Crystal  Symmetry  System  Method  Remark  Result
Ba1 La2 O6 Sn1  #14  -  HLE16  -  directionally averaged hole effective mass (harmonic mean) 2.584 m_e
Bi1 Ir2 Sb1 Se2  #4  -  BLYP  -  directionally averaged hole effective mass (harmonic mean) 0.392 m_e
Br6 Cr1 Li1 Rb2  #164  -  r2SCAN+rVV10  -  directionally averaged hole effective mass (harmonic mean) 1.172 m_e; largest local magnetic moment (spin contribution) 2.945 μ_B
W2SnS4Se2  Cm  -  LDA  doubtful  directionally averaged hole effective mass (harmonic mean) 0.776 m_e
Hf2 S10 Sn2 Zr1  #8  -  LDA  doubtful: the gap is so narrow that the bands may be inverted  directionally averaged hole effective mass (harmonic mean) 0.709 m_e
In3AlGaPAs4  C2  -  r²SCAN  -  directionally averaged hole effective mass (harmonic mean) 0.132 m_e; mixing enthalpy with respect to Imm2 In3Al2PAs4 and Imm2 In3Ga2PAs4 0.962 meV atom⁻¹
AuAlClBr3  P1  -  LDA  -  directionally averaged hole effective mass (harmonic mean) 1.075 m_e
Mo3 S5 Te1  #8  -  r2SCAN+D3(BJ)  -  directionally averaged hole effective mass (harmonic mean) 0.879 m_e
Cd1 Se3 Te1 Zn3  #160  -  PBEsol  -  directionally averaged hole effective mass (harmonic mean) 0.197 m_e; Voigt–Reuss–Hill shear modulus 23.26 GPa; Hill Young's modulus EH 61.49 GPa; elastic tensor component C11 95.12 GPa; elastic tensor component C12 43.98 GPa; elastic tensor component C13 35.56 GPa
As2 Hg1 K2 Na2  #166  -  r2SCAN+D4+SOC  -  directionally averaged hole effective mass (harmonic mean) 1.133 m_e
Bi2 Pb1 S4  #166  -  SCAN  -  directionally averaged hole effective mass (harmonic mean) 0.682 m_e
CaSn2S5  Pmmn  sheet, 3 layers  r2SCAN+rVV10  -  directionally averaged hole effective mass (harmonic mean) 0.719 m_e